Simulation summary

| Formula | Symmetry | System | Method | Energy difference ΔE with respect to the unstrained lattice [meV per atom] | Direction-averaged in-plane stress σip (positive for tension) [GPa] |
|---|---|---|---|---|---|
| CaGa2P2 | P63/mmc | +1.6% biaxial strain in the (0001) plane | CHGNet 0.3.0 (machine-learned potential) | 2.392 | 1.167 |